[PBEsol] SrSbAsO6 (space group P-31m): mean electron mass = 0.50 electron masses
[HSEsol] CaMg5Se6 (space group C2/m): mean electron mass = 0.34 electron masses
[r2SCAN] CuFeBr2I2 (space group P1), -2% biaxial strain in the (010) plane: mean electron mass = 4.76 electron masses
[HSE06] Rb2PbBr2I2 (space group I4/mmm): mean electron mass = 0.26 electron masses
[TASK] C10H4Br2N4S4 (space group P21/c), at 4 GPa: mean electron mass = 1.60 electron masses
[HSE06+D3(BJ)] C16H16N2Se4 (space group P-1), on the lattice of C16H16N2S4 (remark: doubtful): mean electron mass = 1.52 electron masses
[rev-vdW-DF2] sulphur (space group Cmcm), at 4.5 GPa: mean electron mass = 0.46 electron masses
[r2SCAN] CsKTeSe (space group P3m1), -1.2% uniaxial strain along [11-20]: mean electron mass = 0.37 electron masses